Calculated properties

According to r²SCAN, In2Ga4Sb5P (space group Cm) has an enthalpy of formation of -0.22 eV atom⁻¹.
According to MS-B86bl, HfWB2 (space group Amm2) has an enthalpy of formation of -0.66 eV atom⁻¹.